Simulation summary

compound	space group	functional	atomic volume [Å^3/atom]
Nb5Ag	P2/m	GGA-PBEsol	17
CoZnTe$_2$O$_6$	P2$_1$/c, #14	r²SCAN	12
In$_6$Pt$_4$Ba	I$\bar{4}$2m, #121	r²SCAN	23
Al$_2$GaLa$_2$Ge	P$\bar{6}$m2, #187	PET-OMAD-S (machine-learned potential)	23